formula & case & method & remark & ground-state intrinsic atomic orbital (IAO) charge on the aluminum atom [e] \\
\hline
amorphous In3GaZn2O8 with an amorphous Al2O3 overlayer & Al atom (bonded to 1 F at 1.73 Å and 3 O at 1.77 to 1.80 Å; bonded to the added F; 1.3 Å into the amorphous Al2O3 from the interface) at an O vacancy with added H and F (charge +2; 1.5 Å into the amorphous Al2O3 from the interface) in a stack & HSE06 & one small model of the interface; includes a wider rearrangement of the stack & 1.39 \\
Al2O3 on (0001) GaN & Al atom (bonded to 1 H at 1.61 Å and 3 O at 1.71 to 1.80 Å; bonded to the added H; 4.3 Å into the amorphous Al2O3 from the interface at the Ga face (0001) of GaN) at interstitial H (charge -1; 3.3 Å into the amorphous Al2O3 from the interface at the Ga face (0001) of GaN) in a stack & HSE06 & one small model of the interface; the glass has partly ordered; includes a wider rearrangement of the stack & 1.31 \\
amorphous Al2O3 with an amorphous ZrO2 overlayer & Al atom (bonded to 3 O at 1.86 to 1.90 Å and 1 Zr at 3.03 Å; 1.7 Å from the defect's centre; 1.7 Å into the amorphous Al2O3 from the interface) at an O vacancy (charge -1; spin moment 1 μB; 0.1 Å into the amorphous Al2O3 from the interface) in a stack & HSE06 & one small model of the interface & 0.67 \\